Task: estimate the PBEsol result for amorphous Mo36Si24N40 (a-Mo36Si24N40) (liquid-quenched) (remark: a learned potential made the glass).
Answer: electronic density of states at the Fermi energy 0.38 states/(eV atom)

Q: What does LDA on PBEsol geometries give for molybdenum atoms randomly occupying zirconium lattice sites in cubic zirconium nitride (#225) (12.0 defects per 100 lattice sites, i.e. 24% of the Zr sublattice)?
A: The N(EF) is 0.27 states/(eV atom).